Simulation summary

With HSE06 ΔSCF, we obtain for a Si atom (bonded to 3 O at 1.61 to 1.64 Å and 1 Si at 2.41 Å; 1.2 Å from the defect's centre; 3.3 Å into the amorphous SiO2 from the interface) at an O vacancy (charge 0; 2.7 Å into the amorphous SiO2 from the interface) in a stack of SiO2/strained-Si0.5Ge0.5(001) (in-plane lattice constant of Si) (remark: atoms' shifts narrowly missed their lab check; one small model of the interface; the alloy is an ordered stand-in; the frozen core made Si's shifts 12% too large in test molecules) a ΔEB(Si 2p) relative to the same atom in the defect-free system of -0.72 eV. Calculations on Sc-doped polar orthorhombic Hf0.75Zr0.25O2 (Pca2₁) with Sc on 12.5% of cation sites and charge-compensating vacancies on 3.12% of O sites (zero external stress, one Hf21Zr7Sc4O62 SQS supercell, one domain, index 1 for the long axis and 3 for the polar axis, pointing along P relative to fluorite) with DFT-HSE06 (remark: not checked against measurements) yield a C11 of 329 GPa, a C22 of 401 GPa, a C33 of 412 GPa, a C23 of 129 GPa, a C13 of 97 GPa and a C12 of 127 GPa. Calculations on one NH3 molecule in amorphous TiSi2O6 (at one cell's lowest site, centred 2.42 Å from the nearest atom of the undisturbed glass, closest contact H to O 2.17 Å) with PBE0-D3(BJ) on r2SCAN+rVV10 geometries (remark: not checked against measurements; a learned potential made the glass; bonds of the glass change) yield a ΔE_sol (free gas → dissolved state, negative if exothermic) of -1.09 eV. Calculations on IrF6 adsorbed on Ir(211) precovered with 11.0 F per nm² (1.09 nm² cell) with rev-vdW-DF2 (remark: this method missed its lab check on clean surfaces; the layer rearranges into a higher form than its reference, and a lower one may exist) yield an Ead (negative = bound) of -0.60 eV. Calculations on the hcp Ru(0001) / Ca-terminated CrB-type CaSi(010) junction (listed from the bottom up, matched at 6:2 surface cells, strained by up to 2%, close-packed rows parallel) with DFT-r2SCAN (remark: an idealized interface; the two crystals' first layers interlock; a lower structure may exist) yield a vertical spacing between the top Ru plane and the bottom CaSi plane of -0.05 Å. With DFT-r2SCAN, we obtain for an O atom (bonded to 3 Ga; 2.69 Å from the defect) at an O vacancy holding one H (charge +1; as H on metal; the missing O was bonded to 3 Ga; nearest metals Ga at 1.6 Å, Ga at 2.8 Å, Ga at 3.0 Å, Ga at 3.1 Å and Ga at 3.3 Å) in Ga2O3 with an amorphous structure (remark: not checked against measurements; a learned potential made the glass; without the cell's charged background, about 0.2 eV higher per unit of positive charge; with the core hole its sign may differ) an initial-state chemical shift of the O 1s binding energy from its mean in the defect-free film of -0.23 eV and an initial-state ΔBE(O 1s) vs. the same atom without the defect of -0.03 eV. With ωB97M-V/SMD//B3LYP-D4, we obtain for the aqueous cleavage of the Sn-O bond of Sn(OH)3-OSi(OH)3 (a cluster model of a silicate of Sn) by F⁻ (3 further explicit waters, etchant at 1 mol/L, a path on which the metal first binds the new group) (remark: this method missed its lab check; the metal has fewer neighbors than in many solids, so may react far more easily than its film; the metal may hold too few waters; ωB97M-V's barriers on metals are below measured ones; forms with a further bridge, which can be much lower, were left out) an in vacuo electronic energy contribution to the free energy of activation at 25 °C of 31.0 kJ/mol, an implicit solvation term in ΔG‡ (25 °C) of 8.6 kJ/mol, a ZPE correction to the activation free energy at 25 °C of 1.9 kJ/mol and a thermal enthalpy term in the activation free energy at 25 °C of -1.9 kJ/mol. Calculations on Be on Al's site next to Hf on Al's site in wurtzite AlN (P63mc) (charge -1, spin 1/2, about C1 symmetry, nucleus: Al with 4 N at 1.87 to 1.90 Å, 5.41 Å from the atom with the most spin) with DFT-HSE06 (remark: the isotropic part lacks core polarization) yield a ²⁷Al isotropic hyperfine coupling constant of 20.0 MHz and a ²⁷Al dipolar hyperfine coupling b (A∥ = a_iso + 2b) of 0.94 MHz. With DFT-r2SCAN, we obtain for an ordered alloy with W substituting for 1 of 16 Ru atoms in Ru (P6_3/mmc, no. 194) (Ru15W (P-6m2), uncharged cell, stretched in the [0001] direction with all other strains free to relax) a spacing of the Ru-Ru neighbours stretched most by the load at 11.2% strain in tension of 2.843 Å, a spacing of the Ru-Ru neighbours stretched most by the load at 11.9% strain in tension of 2.927 Å, a spacing of the Ru-Ru neighbours stretched most by the load at 12.5% strain in tension of 2.983 Å, a spacing of the Ru-Ru neighbours stretched most by the load at 12.8% strain in tension of 3.009 Å, a spacing of the Ru-Ru neighbours stretched most by the load at 13.1% strain in tension of 3.030 Å and a spacing of the Ru-Ru neighbours stretched most by the load at 13.4% strain in tension of 3.046 Å. Calculations on a defect pair of As at a substitutional site and an interstitial F atom in diamond cubic Si (Fd-3m, no. 227) (spin-polarized, total moment 0 μB at charge state +2 and 1 μB at charge state +1) with DFT-HSE06 (remark: one charge is never the lowest (negative U); the pair isn't bound at some charges) yield a mass-weighted lattice relaxation ΔQ between the +2 and +1 charge states of 1.80 amu^½ Å and a max. atomic displacement, +2/+1 of 0.23 Å. Calculations on inward diffusion of F at the N-terminated ε-TaN(10-11) surface (1.2 F atoms/nm², from its most stable site up to 2.15 Å deep to that 2.15 to 4.3 Å deep) with r2SCAN+rVV10 on rescaled rev-vdW-DF2 geometries (remark: not checked against measurements; metastable, as a structure with a displaced host atom lies lower; the saddle leads to a state with a displaced host atom; not the effective barrier, as the route passes a lower minimum that would trap the atom) yield a transition-state energy relative to the initial state, excluding zero-point energy of 2.56 eV. Calculations on gas-phase SiH2Cl2 addition to Nb((CH3)3CN)(N(CH3)2)3 forming Nb(SiH2ClNC(CH3)3)(N(CH3)2)3Cl with ωB97X-D3(BJ) yield a Si···Cl separation in the product after cleavage of this bond of 5.52 Å, a Mayer bond index for the cleaved Si-Cl bond in the product of 0.00, a length of the newly formed Nb–Cl bond in the product of 2.49 Å, a Mayer bond index for the Nb-Cl bond formed in the product of 1.07, a length of the newly formed Si–N bond in the product of 1.71 Å and a Mayer bond index for the Si-N bond formed in the product of 1.12. With optB88-vdW on rev-vdW-DF2 geometries, we obtain for an ordered monolayer of the carboxylic acid C8H8O2 (R-COOH → RCOO* + ½ H2, R = benzyl) on unmodified copper (111) (3.64 molecules/nm², 1 per cell) (remark: this kind of calculation missed its lab check; such changes were mostly too negative; noisy by about 0.05 eV) a work function shift ΔΦ on coating of -0.61 eV. With LAK on r2SCAN geometries, we obtain for an O atom (bonded to 4 In and 1 Zn; 3.39 Å from the defect) at interstitial H (charge -1; as a hydroxyl; nearest metals Zn at 2.3 Å, Zn at 2.4 Å, In at 2.5 Å, Zn at 2.7 Å and Ga at 2.8 Å) in amorphous InGaZnO_x (In/Ga/Zn molar ratio 5/1/3) (remark: such values missed their lab check; a learned potential made the glass; the structure isn't a minimum in HSE06; it may ionize in a larger cell; metals trap two of the electrons, and in HSE06 such forms are almost never as stable as charge +1; includes a lasting rearrangement of the glass) a ¹⁷O quadrupole coupling constant (C_Q) of -1.28 MHz. Calculations on a defect pair of a Hf atom occupying an Y lattice site and a missing O atom in cubic O3Y2 (charge 0, spin 1/2, on the Y site with 6 O at a mean 2.28 Å, about C1 symmetry, nucleus: Y with 5 O at 2.27 to 2.34 Å, 3.92 Å from the atom with the most spin) with r2SCAN on HSE06 geometries (remark: hardly checked against measurements for such a metal; the orbital term is left out, and may be large; the isotropic part lacks core polarization) yield an A_iso(⁸⁹Y) of -61.5 MHz and an Y-89 axial HFCC b (A∥ = a_iso + 2b) of -3.15 MHz. With PBE0-D3(BJ) on r2SCAN+rVV10 geometries, we obtain for the reaction Ti-O + HCl → Ti-Cl + H-O of one molecule with one Ti-O bond in amorphous-phase TiO2 (representative scissile bond of 2.02 Å, attacked Ti center 6-fold coordinated by O, departing O 3-fold by Ti, angled 101° and 138° from that bond) (remark: a learned potential made the glass; the molecule splits at another bond first; the attacked bond doesn't fully break) a theoretical zone-centre energy gap of the cell at the product geometry of 4.91 eV.